With DD-PBE0 on HSE06 geometries, we obtain for F on O's site next to Zr on Hf's site in HfO2 (space group Pca21) (charge 0, spin 1/2, on the O site with 3 Hf at a mean 2.10 Å, about C1 symmetry) (remark: the electron may be partly the host's own) a N↑ − N↓ summed over all F atoms of 0.02 electrons, a N↑ − N↓ summed over all Hf atoms of 0.20 electrons, a N↑ − N↓ summed over all O atoms of 0.28 electrons and a N↑ − N↓ summed over all Zr atoms of 0.50 electrons.
Calculations on a free-standing (0001) film of 6 cation layers cut from wurtzite (P63mc) GaN (2×2 cell, with 4 × (Cl⁻ added on the positive face and H⁺ added on the negative face) per 35 Å² cell) with LDA on r2SCAN+rVV10 geometries (remark: not checked against measurements; the relaxation didn't fully converge; unsure, as the film's gap is nearly or fully closed in r2SCAN+rVV10; sensitive to the arrangement of H) yield a vacuum-level shift on going from the negatively to the positively polarised face of 4.58 eV.
Calculations on an O atom (neighbours Ga at 1.82 Å (which has 4 O), Ga at 1.88 Å (5 O), Zn at 2.06 Å (5 O)) in amorphous In-Ga-Zn oxide (In:Ga:Zn = 1:4:1) (defect-free, quenched sample 8, 1 eV broadening, energy scale calibrated to ZnO's measured peak) with r2SCAN with a full core hole (remark: not checked against measurements; a learned potential made the glass) yield an O K-edge σ_abs at peak 1 of 2 of 1.20 Mb and an absolute height of the 2nd of 2 peaks in the oxygen K-edge absorption spectrum of 1.00 Mb.
Calculations on a substitutional Au impurity at the Nb site in tetragonal N₃Nb₄ (space group I4/mmm, #139) (most stable of the symmetry-inequivalent sites, chemical-potential limits from the pure elements or the onset of spontaneous vacancies, other compounds neglected) with PBEsol on r2SCAN geometries (remark: not checked against measurements) yield a solution energy of Au under Nb-rich conditions, relative to bulk Au of 3.91 eV and a solution energy of Au under N-rich conditions, relative to bulk Au of 1.87 eV.
With hybrid DFT (HSE06), we obtain for the O–Sn complex (O_C–Sn_C) in diamond (C) (energetically preferred configuration in each charge state) an ε(1+/0) − E_v of 1.53 eV, a ∂(ε(+1/0) − E_VBM)/∂P of -2 meV/GPa and a pressure coefficient of E_C − ε(+1/0) of 7 meV/GPa.
Calculations on the gas-phase insertion TS for CoCl₂ + SiF₂ → Co(SiClF₂)Cl (quartet path, step 2 of 2) with ωB97X-D3(BJ) yield a magnitude of the imaginary vibrational frequency of 99 cm⁻¹, a Hirshfeld fragment charge (first reactant) of 0.02 e and a spin density summed over the first reactant's atoms of 2.91.
With DFT (r2SCAN), we obtain for the N–vacancy complex (N_P–V_P) in zinc-blende GaP (space group F-43m, #216) (charge +3, atom: P with 4 Ga at 2.34 to 2.41 Å, 3.8 Å from the defect) a P Bader charge q (ground state) of -0.79 e and a change in P Bader charge relative to the perfect crystal of 0.01 e.
Calculations on one H₂ molecule on unsupported monolayer 1H-MoTe₂ with a single top-side Te vacancy with HSE06-D3(BJ) on r2SCAN+rVV10 geometries (remark: r2SCAN+rVV10 missed its lab check on the few such cases measured; one such state, which may not be the lowest) yield an energy relative to the free gas, dissociated and chemisorbed of -1.08 eV.
Calculations on bulk AlAs (F-43m) in which 1.56% of the arsenic sites are occupied by carbon (impurity density 3.4×10²⁰ cm⁻³) (periodic charge-neutral doping, pristine r2SCAN lattice constants, SOC not included) with DFT (r2SCAN) (remark: not checked against measurements) yield a folding-corrected band slope dE/dk at the Fermi surface relative to the undoped band's of 0.98, a band-unfolding weight on the Fermi surface of 97 %, a carbon admixture in the band at the Fermi energy of 0.9 % and a contribution of the replaced host atom to the band at the Fermi surface before doping of 1.3 %.
With PBEsol on HSE06 geometries, we obtain for the Mg–P complex (Mg_Si–P_C) in 4H-CSi (4H polytype, charge 0, spin 1/2, on the quasi-cubic site of C and the quasi-cubic site of Si, about Cs symmetry, nucleus: Mg with 4 C at 2.03 to 2.53 Å and 1 P at 2.34 Å, part of the defect, 2.13 Å from the atom with the most spin) (remark: the isotropic part lacks core polarization) a ²⁵Mg Fermi contact term a_iso of 1.94 MHz and a ²⁵Mg axial hyperfine parameter b (A∥ = a + 2b) of -2.42 MHz.
Calculations on one impact of a neutral 25 eV Ne atom on Si(100)-(2×1), with one Br on each dimer atom (incident along the normal, on a line that passes 0.93 Å from Br 2.1 Å above the top and 0.70 Å from Si at the top, slab at 0 K) with DFT (r2SCAN) (remark: not checked against measurements; one trajectory, not a mean) yield an energy of the relaxed post-impact slab and all outgoing species at rest, relative to the initial slab plus the isolated projectile of 5.16 eV.
Calculations on a near-interface Si vacancy with added H in an amorphous SiO₂/amorphous InGaZnO₄ stack (d_int = 1.8 Å (in a-SiO₂, from interface #1)) with hybrid DFT (HSE06) (remark: one site in one model; the passivant doesn't stay bonded at the defect; the defect moves or rebonds away from this site; includes a wider rearrangement of the stack; an unsure charge correction; this method missed its lab check) yield a (-1/-3) charge transition level above the a-InGaZnO₄ VBM of 2.13 eV.
Calculations on solid Cr(C17H23)2 (C17H23 has SMILES CC(C)(C)c1c[c-](C(C)(C)C)c2ccccc12) (P21/c molecular crystal with 4 formula units in the primitive unit cell) with rev-vdW-DF2 yield a D_calc of 1.224 g/cc and a lattice parameter (unique axis) of 9.594 angstrom.
Calculations on the surface reaction O₃_ads → O₂_ads + O_ads on Ru(0001) with 2.9 × 10¹⁴ cm⁻² of preadsorbed PF₃ (1.02 nm² surface supercell) with optB88-vdW//rev-vdW-DF2 (remark: not checked against measurements; an adsorbed state may be short-lived; only a state on top of the layer, and a chemisorbed one may have been missed; it may split as it lands) yield a reaction energy with each species adsorbed separately of -6.48 eV.
With hybrid DFT (HSE06), we obtain for O on N's site next to O on N's site in wurtzite AlN (space group P63mc) (charge -1, spin 1/2, about C1 symmetry, nucleus: Al with 1 O at 1.80 Å, 2 N at 1.90 to 1.91 Å and 1 Al at 2.54 Å, 2.9 Å from the atom with the most spin) (remark: this charge is never the stable one) a ²⁷Al quadrupolar coupling constant of -3.46 MHz, a η_Q of 0.34, an atomic spin population (Voronoi partitioning) of 0.162 electrons, a N_s↑ − N_s↓ in the atom's PAW sphere of 0.021 electrons, a p-orbital spin population in the atom's PAW sphere of 0.045 electrons and an integrated d spin density inside the atomic PAW sphere of 0.008 electrons.
With RPBE//rev-vdW-DF2, we obtain for H₂O* + Cl* → HCl* + OH* on Ir(111) (7.8 Cl/nm² precoverage) (1.03 nm² surface supercell) (remark: the layer rearranges into a higher form than its reference, and a lower one may exist; the barrier may be too high, as the path starts above the reactants' lowest state; the search may have missed a lower arrangement of the layer) a ΔE‡ from the separately adsorbed reactants of 0.92 eV and an E_a of the reverse step, with the products adsorbed apart as the reference of 0.29 eV.
Calculations on perovskite SrZrO3 with 1 Cd for Sr in 8 formula units (stress-free, space group Pm, pseudocubic axes a ≤ b ≤ c) with DFT-PBEsol (remark: the same calculation in r2SCAN+rVV10 missed its lab check; the cell is polar, so this may be a frozen ferroelectric's response) yield a frequency of the soft mode polarized along a of 143 cm⁻¹, a soft-mode wavenumber along b of 210 cm⁻¹, a frequency of the soft mode polarized along c of 203 cm⁻¹, a soft-mode fraction of the ionic dielectric constant along a of 0.10, a soft-mode fraction of the ionic dielectric constant along b of 0.28 and a soft-mode fraction of the ionic dielectric constant along c of 0.11.
Calculations on AlBr(N(CH₃)₂)2(ads) on Al-terminated ZrAl₃(110) in the D0₂₃ structure with detailed balance with unit sticking on optB88-vdW//rev-vdW-DF2 (remark: the same calculation in rev-vdW-DF2 missed its lab check on binding energies) yield a base-10 logarithm of the desorption rate constant in s⁻¹ at 200 °C of -11.8, a base-10 logarithm of the desorption rate constant in s⁻¹ at 300 °C of -6.3 and a base-10 logarithm of the desorption rate constant in s⁻¹ at 400 °C of -2.5.
Calculations on a Ta interstitial defect in cubic BP (q = +1, no scattering by free electrons or holes) with PBEsol (partly with r2SCAN force constants) + T-matrix and Boltzmann transport (remark: the same calculation in r2SCAN missed its lab check on dopants that give free carriers; from a small supercell, whose images affect the defect strongly) yield a defect concentration at which κ_latt(300 K) is 10% below its defect-free value of 4.9e+17 per cm³ and a defect concentration at which κ_latt(300 K) is 50% below its defect-free value of 8.3e+18 per cm³.
Calculations on CH₃OH adsorbed on silicon-terminated ZrSi₂(021) (lattice axes c < a < b) with rev-vdW-DF2 (remark: this method missed its lab check on binding energies) yield a ΔG_ads (harmonic approximation, 200 °C, 10 Pa) of 0.44 eV, a ΔG_ads (harmonic approximation, 300 °C, 10 Pa) of 0.68 eV and a ΔG_ads (harmonic approximation, 400 °C, 10 Pa) of 0.91 eV.
With r2SCAN-D4/SMD//B3LYP-D4, we obtain for the aqueous cleavage of the Ge-Si bond of GeH2(SiH3)-SiH3 (a cluster model of SiGe) by water (no further explicit waters, etchant at 1 mol/L, direct path with no adduct) (remark: this method missed its lab check; ωB97M-V's barriers for Ge and SiGe are far above those from measured etch rates) a ΔG‡(25 °C, largest rise from reactants or any earlier minimum) of 210.3 kJ mol⁻¹ and a log10 of the pseudo-first-order Eyring rate constant per bond in s⁻¹ at 25 °C in pure water of -24.1.
Calculations on RuAl(110) slab, initially bare, with O surface coverage of 12.0 atoms per square nanometre (surface unit cell of 1.00 nm²) with rev-vdW-DF2//r2SCAN+rVV10 (remark: a rebuilt layer, which a real surface needn't reach; r2SCAN+rVV10 missed its lab check on level shifts; r2SCAN+rVV10's magnetism here may be an artefact) yield a shift in work function (ΔΦ) caused by the surface modification of 0.46 eV.
With DFT (r2SCAN), we obtain for the B–F complex (B_Be–F_O) in bromellite (BeO) (charge 0, C1 symmetry, atom: the defect's B, with 3 O and 2 Be as neighbours) an Einstein wavenumber ν̃_E in the stiffest direction with the remaining atoms held fixed of 928 cm⁻¹, a single-atom vibrational frequency along the axis of intermediate stiffness with all other atoms frozen of 742 cm⁻¹ and a lowest principal Einstein frequency of the atom with the rest of the lattice held fixed of 666 cm⁻¹.
Calculations on a Zn atom (bonded to 4 O; to 3 O without the defect; 2.55 Å from the defect) at interstitial H (charge -1; as a hydroxyl; nearest metals Zn at 2.4 Å, Zn at 2.4 Å, Zn at 2.5 Å, Zn at 2.6 Å and Ga at 2.7 Å) in amorphous Ga-Zn oxide (Ga:Zn = 1:1) with LAK on r2SCAN geometries (remark: such values missed their lab check; a learned potential made the glass; metals trap two of the electrons; includes a lasting rearrangement of the glass) yield a zinc-67 quadrupolar coupling C_Q of -27.6 MHz.
Calculations on the reaction Rh(CH2CHCHCH2)(Cp)* → Rh(CH2CHCHCH)(Cp)* + H* on Rh(111) precovered with 5.7 NH per nm² (1.57 nm² cell) with harmonic transition-state theory on optB88-vdW//rev-vdW-DF2 (remark: the same calculation in rev-vdW-DF2 missed its lab check on clean surfaces' barriers; an adsorbate's ring lies on the surface, and has nearly left its metal; an adsorbed state may be short-lived; may be too fast, as any rise to the separated fragments isn't counted) yield a log₁₀ of the forward rate constant k_f (s⁻¹) at 200 °C of 4.1, a log₁₀ of the forward rate constant k_f (s⁻¹) at 300 °C of 5.7 and a log₁₀ of the forward rate constant k_f (s⁻¹) at 400 °C of 6.7.
With hybrid DFT (HSE06), we obtain for interstitial O near the GeO₂/Ge(001) interface (1.2 Å into the Ge from interface 1, bonded to 2 Ge at charge 0, bonded to 2 Ge at charge -2) (remark: one site in one model; shallow levels aren't counted) a stable charge q for E_V ≤ E_F ≤ E_C of Ge of 0.00 e.
Calculations on a surface Zn atom (bonded to 4 O; 1.4 Å below the adsorbate-free surface's top heavy atom) beside intact adsorbed ZnEt2 on hydroxylated w-ZnO(0001) with a bridging OH coverage of 5.6 nm⁻² (adsorption density 0.92 nm⁻²) with r2SCAN ΔSCF on r2SCAN+rVV10 geometries (remark: its lab check passed, but had no case like this; the slab has an unscreened polarization field; the slab's own field lowers the top's lines by roughly 0.2 eV against the substrate's; at best metastable, as a reacted form is lower; a bond of the surface opens) yield a Zn 2p3/2 CLS relative to the substrate component of 0.47 eV and an initial-state contribution to the substrate-referenced zinc 2p3/2 binding-energy shift of 0.33 eV.
Calculations on an In atom (bonded to 5 O; 3.08 Å from the defect) at an O vacancy holding one H (charge -1; as H on metal; the missing O was bonded to 2 In and 2 Ga; nearest metals Ga at 1.8 Å, In at 2.4 Å, Ga at 2.5 Å, In at 3.1 Å and In at 3.3 Å) in a-In–Ga–Zn–O with cation ratio In:Ga:Zn = 2:3:1 with HSE06 on r2SCAN geometries (remark: such values missed their lab check, which had only other elements; a learned potential made the glass; it may ionize in a larger cell; metals trap two of the electrons, and in HSE06 such forms are almost never as stable as charge +1) yield a ¹¹⁵In quadrupole coupling C_Q (eQV_zz/h) of 344 MHz.
Calculations on the aqueous oxidation of the Ge-Ge bond of GeH(GeH3)(OH)-GeH3 (a cluster model of germanium) by H2O2 with HCl (3 further explicit waters, etchant at 1 mol/L, its parts already together, multistep oxidation) with LC-ωPBE-D3(BJ)/SMD//B3LYP-D4 (remark: this method missed its lab check; no saddle was found, so a constrained structure stands in for it) yield a Gibbs energy of activation Δ‡G for TS1 measured from the isolated reactants (formation of the Ge-O bond, 25 °C) of 13.4 kJ mol⁻¹.
With PBEsol ΔSCF on r2SCAN+rVV10 geometries, we obtain for an N atom (in C12H33N4Zr; bonded to H, 2 C and Zr; donating an H bond to O) of reacted Zr(NEtMe)4 (turned into C12H33N4Zr (with H from the slab, on O)) on β-Si₃N₄(0001) (6.0 OH/nm², 6.0 NH/nm²) (adsorption density 0.67 nm⁻²) (remark: its lab check passed, but had no case like this; the surface is metastable, as it has a lower form; other products may be lower) a N 1s core ionization energy (relative to the vacuum level of the surface with no adsorbate, calibrated using one experimental peak) of 405.49 eV and a N 1s CLS relative to the substrate component of 2.58 eV.
With ωB97X-D3(BJ), we obtain for the product complex of the gas-phase ligand exchange SiBr4 + In(CH3)3 → SiBr3CH3 + In(CH3)2Br (singlet) an In-Br bond distance (bond that forms during the reaction) of 2.52 angstrom and a Mayer bond order of the new In–Br bond made by the reaction of 0.83.
Calculations on a Cl interstitial defect in zinc-blende AsB (q = +1, n_def = 1 × 10²⁰ cm⁻³, no scattering by free carriers) with PBEsol (partly with r2SCAN force constants) + T-matrix and Boltzmann transport (remark: the same calculation in r2SCAN missed its lab check on dopants that give free carriers; from a small supercell, whose images affect the defect strongly; rough, as an atom is too loosely held to be harmonic) yield a phonon thermal conductivity at room temperature with mean free paths limited to 20 nm by boundary scattering of 17.5 W/(m·K), a phonon thermal conductivity at room temperature with mean free paths limited to 100 nm by boundary scattering of 44.1 W/(m·K) and a phonon thermal conductivity at room temperature with mean free paths limited to 1000 nm by boundary scattering of 84.3 W/(m·K).